DFT results

Compound & Symmetry & System & Functional & c-axis resistivity scaling figure of merit (ρ0λ) [10⁻¹⁶ Ω m²] \\
\hline
AlB2-type ScZn₂ & - & - & r²SCAN+D3(BJ)-ATM & 6.703 \\
tetragonal NbRhNi & I4mm & - & PBEsol & 15.99 \\
rhombohedral W₃N₂ & R3̄m & - & r²SCAN & 31.02 \\
tetragonal NbTiZnIn & P4mm & on the lattice of HfTiZnIn & PBEsol & 49.82 \\
Ca3Ag2Si & P4/mmm & on the lattice of Ca3Ag2Ga & r²SCAN & 27.52 \\
tetragonal LaPdIrGe₂ & I4̄m2 & on the lattice of LaCoIrGe2 & r²SCAN & 17.45 \\
tetragonal HfNbAs & P4/nmm & - & r²SCAN & 19.14 \\
BaAgGaGe2 & I-4m2 & - & PBEsol & 33.60 \\